At the HSE level, SrLaVO4 [Cmcm] (remark: doubtful) shows a calculated VBM–CBM gap of 0.74 eV.
According to r²SCAN, AlInN8Sc6 [No. 12] has an avg. NN distance at the Al site (6 neighbors) of 2.166 Å.